At the PBEsol level, random substitution of nitrogen by carbon in hafnium nitride (Fm-3m, #225) (12% of N sites, equivalent to 5.8 per 100 total lattice sites) shows a DOS at E_F of 0.31 states/(eV atom).

According to r²SCAN+rVV10, one HF molecule in amorphous SiO2 containing one OH for every six silicon atoms (simulated as Si36O75H6) (TS geometry at one supercell's bottleneck, ringed by 13 Si and 13 O atoms and centred 2.08 Å from the nearest atom of the empty host, with a closest H–O contact of 1.59 Å) (remark: the glass is a bond-switching model) has an atoms-in-molecules (AIM) net molecular charge of -0.04 e, a molecular bond length of 0.961 Å, a maximum atomic displacement of the glass of 0.92 Å and a strain energy E_strain of the host glass of 0.27 eV.

At the optB88-vdW//rev-vdW-DF2 level, the reaction Ni(tmeda)* → Ni(CH3N(CH2)CH2CH2N(CH3)CH3)* + H* on Ni/Si-terminated NiSi(111) (tmeda: tetramethylethylenediamine) (remark: this method puts whole depositions too far uphill) shows a reaction energy for separately adsorbed reactants and products of -0.36 eV.

At the LAK ΔSCF on r²SCAN geometries level, an N atom (bonded to 2 Ta at 1.98 to 2.04 Å and 1 Hf at 2.08 Å; 1.2 Å from the defect's centre; 1.5 Å into the amorphous HfO2 from the electrode's outer plane) at an O vacancy (2.0 Å into the amorphous HfO2 from the electrode's outer plane) in a stack of amorphous HfO2 capacitor with TaN(001) electrodes and 4.8 excess O atoms per nm² (remark: atoms' shifts narrowly missed their lab check; one small model of the interface; the stack has a lower, rebuilt form; includes a wider rearrangement of the stack; atoms move off their sites; a lower structure may be missing) shows a N 1s core-level shift relative to the same atom in the defect-free structure of -1.20 eV.

At the ωB97M-V//ωB97X-D3(BJ) level, the gas-phase dissociation EtOH⁺ → OEt + H⁺ (parent molecule: ethanol) (remark: not checked against measurements; a structure keeps a stray imaginary mode) shows a ΔE_diss(0 K) of 7.60 eV.

At the r²SCAN molecular dynamics level, the recoil ejection of Cl from the surface of initially clean W(110) with 7.1 Cl atoms added per nm² (single trajectory, topmost Cl bonded to 3 W atoms of the slab and given 4.3 eV of kinetic energy along the outward normal, 0.85 nm² supercell, T = 0 K) (remark: the fragment may still share charge with the slab where its flight was stopped) shows a site-projected magnetic moment of the Cl (atomic spheres) at 10.65 fs of 0.00 μB, a site-projected magnetic moment of the Cl (atomic spheres) at 23.43 fs of 0.00 μB, a site-projected magnetic moment of the Cl (atomic spheres) at 38.42 fs of 0.00 μB, a site-projected magnetic moment of the Cl (atomic spheres) at 53.03 fs of 0.00 μB, a site-projected magnetic moment of the Cl (atomic spheres) at 73.34 fs of 0.24 μB and a site-projected magnetic moment of the Cl (atomic spheres) at 96.33 fs of 0.33 μB.

At the r²SCAN+rVV10//rev-vdW-DF2 level, the reaction step from Al(CH3)3* and MoCl5* to Al(CH3)3Cl* and MoCl4* on the Mo(110) facet (remark: this method puts whole depositions too far uphill; a pose with a barely broken bond is lower) shows a reaction energy for separately adsorbed reactants and products of 0.04 eV.

At the TASK level, near-interface oxygen vacancy in a-HfO2/a-InGaZn4O7 (d = 5.5 Å from interface 2 into a-HfO2, local coordination 4 × Hf) (remark: one site in one model; shallow levels aren't counted; a nearby site is lower; a lower state of another sort isn't counted; a lower structure may be missing) shows an equilibrium charge state over the entire bandgap of amorphous InGaZn4O7 of 2 e.